Computed values

1. near-interface O_i at the GaN(0001)/Al2O3 interface, 0.1 Å into the amorphous Al2O3 from interface 2, the N face, (000-1), of GaN against Al2O3, bonded to 3 Al at charge 0, bonded to 3 Al at charge -2: HSE06 (remark: one site in one model; shallow levels aren't counted; includes a wider rearrangement of the stack; the defect moves or rebonds away from this site; its depth differs with its charge) stable charge with the Fermi level at the VBM of GaN 0.00 e, stable charge with the Fermi level at the CBM of GaN -2 e
2. an N vacancy with added O near the interface of Si3N4 on the polar faces of GaN, 1.5 Å into the amorphous Si3N4 from interface 1, the Ga face, (0001), of GaN against Si3N4: TASK (remark: one site in one model; shallow levels aren't counted; the defect moves or rebonds away from this site) stable charge with the Fermi level at the VBM of GaN 1 e, stable charge with the Fermi level at the CBM of GaN -1 e